Calculations on Ru2SiGe (Fm-3m) (1 + 1 superlattice) with r2SCAN yield a volume per atom of 13.0 Å^3/atom.
Calculations on AlB2-type VB$_{2}$ with PBEsol+DMFT yield a max. long-lived d moment (PM state) of 0.130 Bohr magnetons, a maximum equal-time d-shell moment of 1.762 Bohr magnetons and a QP mass enhancement of 1.187.
Calculations on Fe$_{2}$Co$_{2}$PtNi (P6/mmm, No. 191) (2 + 2 superlattice) with r2SCAN yield a total magnetic moment per atom of 1.77 μB/atom.
With LAK, we obtain for SnPbBiSbO4Cl2 (Amm2) (1 + 1 superlattice) an enthalpy of formation of -1.56 eV/atom.
Calculations on Zr$_{2}$V$_{2}$GeSi (P4mm, No. 99) with SevenNet-0 (machine-learned potential) yield a volume per atom of 16.8 Å^3/atom.
Calculations on In4HgSeTe2 (P2/m) with r2SCAN yield a near-Fermi-level density of states (DOS, window half-width ≈ 0.4 eV) of 0.357 states/eV per atom.
With LDA, we obtain for CoPdGe$_{2}$ (Pmc2$_{1}$, No. 26) (1 + 1 superlattice) (remark: doubtful: it includes the strain energy of another functional's geometry) an enthalpy of formation of -0.43 eV/atom.
With RPA@r2SCAN, we obtain for HfPdNiZn (F-43m) an enthalpy of formation of -0.53 eV/atom.